DFT results

low-density amorphous InGaZnO4 (4.75 g/cm³), Ga atom (bonded to 5 O at 1.83 to 2.12 Å), quenched sample no. 6, free of defects
functional: r²SCAN
remark: such values missed their lab check; a learned potential made the glass
⁷¹Ga QCC (C_Q): -17.6 MHz
electric-field-gradient (EFG) asymmetry η: 0.70

amorphous ternary oxide containing indium and gallium in a mole ratio of 1 to 1, Ga atom (bonded to 4 O at 1.80 to 1.92 Å), quenched sample no. 1, free of defects
functional: r2SCAN with semicore states
remark: such values missed their lab check; a learned potential made the glass
⁷¹Ga QCC (C_Q): -24.3 MHz